Computed values

- tetragonal SrPbBr4 in P4/mmm, No. 123: AM05 formation energy per atom -1.55 eV/atom
- HfAuAl in P63/mmc: DFT (r2SCAN) formation energy per atom -0.57 eV/atom
- orthorhombic La2Zn3InAl4 in Amm2, No. 38: DFT (r2SCAN) formation energy per atom -0.48 eV/atom
- rhombohedral KIrSe2 in R-3m, No. 166: BLYP formation energy per atom -0.65 eV/atom